Computed values

| Compound | Symmetry | Functional | Result |
|---|---|---|---|
| MgVBr4 | P2/m | hybrid DFT (HSE06) | magnitude of the largest V magnetic moment within atomic spheres 2.58 μB |
| MgSn4As5 | P3m1 | r2SCAN+rVV10 | D(E_F) 0.12 per eV per atom |
| Al16 Hf6 Rh7 | No. 225 | DFT (r2SCAN) | L* value 75; a* -5; CIELAB b* (+ yellow, − blue) -5; C* 7 |
| Ba1 Ge2 Pd1 Rh1 | No. 119 | DFT (r2SCAN) | bulk modulus 60 GPa |
| Co1 F4 Fe1 | No. 14 | r2SCAN+U | C11 151 GPa; C12 102 GPa; C13 91.2 GPa; C22 127 GPa; C23 96.7 GPa; C33 175 GPa |
| Ga1 Li1 O4 Pd1 | No. 74 | r2SCAN shifted to the HSE06 gap | E_onset (direct absorption, α = 1/μm) 3.67 eV; calculated E_onset − E_g 0.85 eV; E_onset (direct absorption, α = 10/μm) 3.95 eV; direct contribution to the absorption coefficient at 589 nm 0.00 per μm; limiting efficiency of a 0.5-micrometre-thick solar cell based on the direct absorption spectrum 0.5 % |
| Ag1 Al3 B4 O12 | No. 155 | DFT (r2SCAN) | m(Ag) 0.55 μB |
| C₇H₇BBr₂O₄ | No. 2 | r2SCAN+rVV10 shifted to the HSE06 gap | principal refractive index at 589 nm (8° from a) 1.58; refractive index at 589 nm in a direction 24° from the b axis 1.91; refractive index at 589 nm at 22° to the c axis 2.06 |